Sc2BiS (R-3m), Cl substituting for S, 1 in 7
functional: hybrid DFT (HSE06)
density of electronic states g(E) within roughly 0.4 eV on either side of the Fermi level: 0.358 states/eV per atom

Ti₂TaMoS₈ (#44), neutral S vacancy (site 1 of 4), supercell size: 24 atoms
functional: HSE06+D3(BJ)
density of electronic states g(E) within roughly 0.4 eV on either side of the Fermi level: 0.287 states/eV per atom

ordered YTe₀.₅Se₀.₅ (#160)
functional: rVV10
remark: doubtful
density of electronic states g(E) within roughly 0.4 eV on either side of the Fermi level: 0.377 states/eV per atom

Ca3Cu2Ga9 (Immm), Si substituting for Ga (6-fold site), 5.56% Si
functional: hybrid DFT (HSE06)
density of electronic states g(E) within roughly 0.4 eV on either side of the Fermi level: 0.214 states/eV per atom